Computed values

orthorhombic K₂AsP₂ (Fmmm) was studied in r2SCAN+rVV10 shifted to the HSE06 gap, where its calculated blueshift of the absorption onset from the bandgap equals 0.21 eV, its photon energy at which the direct absorption coefficient reaches 10 μm⁻¹ equals 1.81 eV, its direct absorption coefficient at 589 nm equals 27 per μm and its ideal solar cell efficiency for a 0.5 μm thick absorber with direct absorption only equals 26.9 %.